Computed values

Crystal; Symmetry; Case; Theory; Remark; Result
Ga on As's site near the interface of Al2O3 on cation-terminated In0.5Ga0.5As(001); -; 4.7 Å into the In0.5Ga0.5As from interface 2, the lower cation-terminated (001) face of In0.5Ga0.5As against Al2O3, at a site bonded to 2 Ga + 2 In; r2SCAN; "one site in one model; not converged with the cell's size; the same calculation in HSE06 missed its lab check"; "spacing of the (q/q−1) and (q+1/q) charge transition levels, U_eff = ε(q/q−1) − ε(q+1/q), at q = +1 0.23 eV; spacing of the (q/q−1) and (q+1/q) charge transition levels, U_eff = ε(q/q−1) − ε(q+1/q), at q = 0 0.35 eV; spacing of the (q/q−1) and (q+1/q) charge transition levels, U_eff = ε(q/q−1) − ε(q+1/q), at q = -1 0.38 eV"
clean Pt(111) surface; -; "band of the symmetric Pt-O stretch of O bonded to three Pt (mixed with the Pt-O stretch of O bonded to Pt and Ru; one mode per cell) at the reacting site after the step RuO4 → RuO3* + O*, A_cell = 1.1 nm²"; PBEsol; "such values missed their lab check in r2SCAN+rVV10; the product may have lower forms"; harmonic vibrational frequency 455 cm⁻¹
protonolysis reaction Ir(CH3O)F5(g) + CH3OH(g) → Ir(CH3O)2F4(g) + HF(g); -; -; ωB97M-V//ωB97X-D3(BJ); -; "Eckart tunneling coefficient of the highest-lying transition state at 100 °C 1; Eckart tunneling coefficient of the highest-lying transition state at 200 °C 1; Eckart tunneling coefficient of the highest-lying transition state at 300 °C 1; Eckart tunneling coefficient of the highest-lying transition state at 400 °C 1"
C; Fd-3m; Li on C's site, charge 0, spin 3/2, about C3v symmetry, nucleus: C with 3 C at 1.49 Å and 1 Li at 1.78 Å, 2.93 Å from the atom with the most spin, mean of 3 alike; PBEsol on HSE06 geometries; -; "¹³C Fermi contact term a 24.5 MHz; anisotropic ¹³C HFC A_aniso (A∥ = A_iso + 2A_aniso) 16.0 MHz; net spin within the atom's Voronoi cell 0.396 electrons"
alpha-Al2O3; -; Tc on the Al site (Tc_{Al}), charge -1, spin 1/2, about C3 symmetry, nucleus: Al with 6 O at 1.81 to 1.99 Å, 3.52 Å from the atom with the most spin, mean of 3 alike; r2SCAN on HSE06 geometries; -; "²⁷Al CQ -4.33 MHz; net spin within the atom's Voronoi cell 0.000 electrons"
reaction 5 TiI4(g) + 29/3 SiH3CH3(g) → Ti5Si3(s) + 20/3 SiI3CH3(g) + 13 H2(g) + 3 CH4(g); -; -; CCSD(T) with measured sublimation enthalpies and rev-vdW-DF2's formation energy of the solid; -; enthalpy of reaction at 298 K -1.87 eV
hexagonal Co; P6_3/mmc; rhodium solute on a cobalt site at an edge ⟨a⟩ dislocation on the basal plane, Burgers vector b = 1/3⟨11-20⟩, dislocation line ∥ ⟨1-100⟩, glide plane (0001), defect spacing along the line 8.7 Å; RPBE; -; "nearest-neighbor distance of Rh at the dislocation core 2.51 Å; q_Löwdin(Rh) at the dislocation core -0.16 e; Hirshfeld magnetic moment of Rh at the dislocation core 0.65 Bohr magnetons; separation between the most favourable binding site and the centre of the dislocation core 4.3 Å; Voronoi excess volume of its most favourable core site before segregation 6.7 %"
fluorinated bixbyite In2O3(111) with 3.4 F/nm²; -; ligand transfer F* + Al(CH3)3 → CH3* + AlF(CH3)2, which hands CH3 to a top In atom (originally bonded to 3 O and 3 F), A = 1.78 nm² per surface cell; r2SCAN+rVV10; "this method missed its lab check on barriers; a higher saddle may lie on the way; the reagent may bind far more strongly at the surface's O"; "E(TS) − E(adsorbed state) 1.13 eV; overall activation barrier including product desorption (maximum energy increase from any state to a subsequent one) 2.55 eV"
cubic OsAl; Pm-3m; vacancy-mediated migration of Mn, substitutional on the Al site, paired with V_Al; r2SCAN; "not checked against measurements; activation energies built on it missed their lab check"; "3D migration barrier 5.03 eV; highest transition-state energy among the impurity hops, referenced to the ground-state impurity–vacancy complex 5.03 eV"
wurtzite Al0.67Sc0.33N(0001) capacitor with short-circuited Pt(111) electrodes; -; 8 cation monolayers, zigzag cation ordering, fcc Pt electrodes strained to the film's in-plane lattice, abrupt single-domain, every outermost cation at the top interface swapped for Ga, P pointing from the top interface toward the bottom one; LDA on r2SCAN+rVV10 geometries; the same calculation in HSE06 missed its lab check; "φBn at the interface where P points from the electrode into the film 1.30 eV; electron injection barrier at the electrode to which the polarization points 1.82 eV; hole injection barrier at the electrode from which the polarization points away 1.52 eV; Φp (P pointing toward the interface) 0.99 eV"
wurtzite AlN; P6_3mc; Ga–vacancy defect pair (Ga_{Al}–V_{Al}), total magnetization (μB): 1 for q = -2, 0 for q = -3, metastable minimum for q = -2; HISS; such values missed their lab check; "vertical photoluminescence energy for electron capture at charge -2 2.36 eV; vertical defect-to-conduction-band transition energy, initial charge -3 4.12 eV; vertical emission energy for radiative capture of a hole by the defect in charge state -3 2.50 eV; Franck-Condon photoionization energy for hole release from charge -2 4.25 eV"
amorphous InGaZnO_x (In/Ga/Zn molar ratio 1/4/1); -; "O atom (bonded to 3 Ga; 3.06 Å from the defect) at an O vacancy holding one H (charge -1; as H on metal; the missing O was bonded to 3 Ga; nearest metals Ga at 1.7 Å, Ga at 1.7 Å, Ga at 1.7 Å, Ga at 3.5 Å and Ga at 3.7 Å)"; LAK on r2SCAN geometries; "such values missed their lab check; a learned potential made the glass; metals trap two of the electrons, and in HSE06 such forms are almost never as stable as charge +1; the sign means little, as η is near 1"; ¹⁷O quadrupolar coupling constant C_Q 4.67 MHz
isolated Sn adatom at a close-packed step edge of Nb(110); -; -; RPBE; "the same calculation in r2SCAN+rVV10 missed its lab check on barriers; the slab's magnetism may be an artefact"; "terrace hopping barrier, upper terrace 0.193 eV; energy barrier for hops parallel to the step, at its lower edge 0.356 eV; E_hop for descent over the step (from the upper edge) 0.836 eV; additional step-edge barrier for hopping down, taken as descent saddle energy minus terrace saddle energy 0.597 eV; step-descent barrier by exchange, from the upper step edge 0.548 eV; ΔEES for the exchange mechanism, ETS(descent) − ETS(terrace) 0.309 eV"
cubic SrTiO3; Pm-3m; Pd on Sr's site; r2SCAN; the spin is unsure; on-site magnetic moment of Pd in the -1 charge state, integrated over the PAW sphere 0.80 Bohr magnetons
diamond cubic Si; Fd-3m; Te on Si's site, neutral, 1e20 defects/cm³; r2SCAN + T-matrix and Boltzmann transport; "this method missed its lab check; rough, as its electronic state depends on the k-points; sensitive to a small gap between the defect's levels"; "LTC at 300 K with the defect modelled solely by its mass difference ΔM 73.3 W/(m K); lattice thermal conductivity κL at 300 K including only the force-constant perturbation of the defect 80.8 W/(m K)"
dissociation of adsorbed HCHO into adsorbed HCO and H on Mo(110) with 2.3 preadsorbed Cp ligands per nm²; -; lateral cell area: 1.75 nm²; optB88-vdW//rev-vdW-DF2; "the same calculation in rev-vdW-DF2 missed its lab check on clean surfaces' barriers; any barrier to entering the layer is left out"; TS energy vs. gas-phase reactant -1.93 eV
Al–ligand bond cleavage in adsorbed Al(N(CH3)2)3Cl yielding surface-bound Al(N(CH3)2)2Cl and N(CH3)2 fragments on Al-terminated Ni2Al3(10-11); -; -; optB88-vdW//rev-vdW-DF2; this method puts whole depositions too far uphill; ΔEr (each adsorbed species calculated separately) -0.96 eV
O vacancy with 2 N in place of 2 O beside it near the interface of SiO2 on the polar faces of GaN; -; 0.7 Å into amorphous SiO2 from interface 1 (Ga face, (0001), of GaN); r2SCAN; "one site in one model; the defect moves or rebonds away from this site; includes a wider rearrangement of the stack; the same calculation in HSE06 missed its lab check"; Et − Ev (+1/0), GaN 0.65 eV
fluorinated wurtzite ZnO(10-10) slab, 11.9 F per nm²; -; "surface Zn atom (bonded to 2 F and O, and to C of the adsorbate; 1.2 Å below the adsorbate-free surface's top heavy atom) beside reacted AlMe2Cl (split into C2H6Al (on F, O and Zn) and Cl (on Zn)), coverage 0.75 × 10¹⁴ cm⁻²"; r2SCAN+rVV10; "the surface is metastable, as it has a lower form; other products may be lower"; "minimum Zn–F bond length 1.96 Å; largest bonded Zn–F distance 1.98 Å; length of the Zn–O bond 2.08 Å; interatomic distance of the Zn-C bond (substrate to adsorbate) 2.15 Å"
reaction Ru(acac)2(CO)2* + O* → Ru(acac)(CO)2* + CH3C(O)2CHC(CH3)O* on Ru(10-11); -; acac: acetylacetonate; harmonic transition-state theory on r2SCAN+rVV10//rev-vdW-DF2; "the same calculation in rev-vdW-DF2 missed its lab check on barriers; the saddle is only one stage's, and another may be higher; the barrier may be far too high, as the path may not begin at the reactant's lowest pose; DFT didn't follow the whole path"; "200 °C forward rate constant per site at unit coverages, log10(k/s⁻¹) -10.3; 300 °C forward rate constant per site at unit coverages, log10(k/s⁻¹) -6.3; 400 °C forward rate constant per site at unit coverages, log10(k/s⁻¹) -3.5; log10(k_rev/s⁻¹) at 300 °C, per site at unit coverages -7.2"
indium zinc oxide (amorphous, 1 In per 1 Zn); -; 90 O atoms, no defects, quench #7; r2SCAN; "such values missed their lab check; a learned potential made the glass"; "site-averaged absolute value of C_Q for ¹⁷O (all O sites) 2.89 MHz; mean abs(C_Q) of ¹⁷O (21 sites, O–metal CN = 3) 4.55 MHz; mean abs(C_Q) of ¹⁷O (69 sites, O–metal CN = 4) 2.38 MHz"
HfZrO4; Pc; F on O's site next to Ti on Hf's site, an ordered alloy, in its lowest form at each charge; HSE06; "the supercell may bias an open shell's anisotropy; not checked against measurements"; "formation energy change ΔE_form at the VBM for defect charge -1 and a -1.5% hydrostatic change in cell volume 51 meV; formation energy change ΔE_form at the VBM for defect charge -1 and a +1.5% hydrostatic change in cell volume -47 meV; ΔE_form (-2% biaxial strain, (001) plane, q = -1, EF at VBM) 2 meV; ΔE_form (+2% biaxial strain, (001) plane, q = -1, EF at VBM) -37 meV; ΔEf (q = -1, EF = E_VBM) at -1% strain under uniaxial stress along [100] -22 meV; ΔEf (q = -1, EF = E_VBM) at +1% strain under uniaxial stress along [100] 18 meV"
monoclinic HfO2; -; W–H defect pair (W_{Hf}–H_{i}), total magnetization (μB): 0 for q = +3, 1 for q = +2; r2SCAN; "the pair isn't bound at some charges; the host also self-traps holes; such barriers missed their lab check, and real ones can be far lower"; "height of the crossing point above the initial-state minimum in the configuration coordinate diagram, hole capture at q = +2 0.48 eV; Marcus barrier for hole capture in charge state +2 0.42 eV"
reaction ScCp2Cl* → ScCp2* + Cl* on Al/Sc-terminated Al3Sc(111) precovered with 6.9 Cl per nm²; -; lateral cell area: 2.03 nm²; rev-vdW-DF2; the barrier may be too high, as the path starts above the reactants' lowest state; "stretched Sc-Cl bond length in the TS geometry (bond breaking) 3.51 Å; magnitude of the TS imaginary frequency with the slab atoms held fixed 14 cm⁻¹; net adsorbate charge at the transition state from Bader analysis -0.26 e; ΔZPE‡ (forward) -0.01 eV"